Computed values

## orthorhombic TlCs₂Cl₃ (space group Immm, orthorhombic), (001) biaxial strain, ε = +0.75%
HSE06 results
lattice parameter a: 4.871 Å
lattice parameter b: 6.940 Å
lattice parameter c: 14.47 Å
density: 3.915 g/cm³
mean NN distance: 3.368 Å
min. Cs–1NN distance: 3.436 Å